Computed values

crystal; symmetry; theory; field gradient Vzz (Sc) [×10²¹ V/m²]; field gradient's asymmetry (Sc); quadrupole coupling size (Sc) [MHz]; highest NQR line (Sc) [MHz]; field gradient Vzz (Ni) [×10²¹ V/m²]; field gradient's asymmetry (Ni)
Al1 Ni2 Sc2; Immm, #71; r²SCAN; 1.43; 0.70; 7.60; 1.54; 5.20; 0.18